First-principles data

HfO₂ (amorphous, 6.7 surface F per nm²), surface F atom (bonded to 2 Hf, and to Ti of the adsorbate; 1.7 Å below the adsorbate-free surface's top heavy atom) beside intact adsorbed TiCl4, coverage 0.84 per nm²
functional: r2SCAN ΔSCF on r2SCAN+rVV10 geometries
remark: its lab check passed, but had no case like this; one small patch, and a learned potential made the glass; the surface is metastable, as it has a lower form; a bond of the surface opens
F 1s core-level binding energy (CLBE, from the surface's pre-adsorption vacuum level, aligned to one measured peak): 690.94 eV